First-principles data

Boltzmann equation in r2SCAN, with O's mass set to 58.7 gives Lu3GaO6 (space group R-3) (temperature: 300, mass of: O, mass: 58.7) a r2SCAN Boltzmann-transport lattice thermal conductivity κ_lat at 300 K, averaged over x, y and z, with the mass of one element artificially changed of 6.35 W/m-K, a largest principal value of the r2SCAN BTE lattice thermal conductivity tensor at 300 K with the mass of one element artificially altered of 6.59 W/m-K, a smallest principal component of the lattice thermal conductivity tensor at 300 K from the Boltzmann transport equation with r²SCAN and a modified mass for one element of 5.87 W/m-K, a ratio of maximum to minimum directional lattice thermal conductivity at 300 K from the Boltzmann transport equation with r2SCAN and an altered atomic mass for one element of 1.12, an orientationally averaged lattice thermal conductivity κl at 300 K with monoisotopic elements and mass substitution on one species (Peierls–Boltzmann equation, r2SCAN) of 6.36 W/m-K and an average phonon linewidth-to-frequency ratio at 300 K from the r2SCAN Boltzmann transport equation with the mass of one element modified of 1.45 %. r2SCAN+DMFT at 600 K with no U on the anions, paramagnetic, from the conductivity under 0.5 eV gives ScTi4N4 (space group I4/m) (double counting: following, bands: r2scan, kelvin: 600, wavelength: 5000) a DMFT plasma energy from the partial conductivity sum rule with a cutoff of 0.5 eV of 4.37 eV. r2SCAN, intrinsic part, bands filled at 300 K gives Ca5Ga3 (space group I4/mcm, no. 140) (remark: without its moments, two meshes differ by 9) a r²SCAN intrinsic SHC for a spin current polarized along its flow direction of 11 ħ/e S/cm. r²SCAN gives the (001) surface of In6S7 (space group P21/m) a surface formation energy of 0.24 J/m2.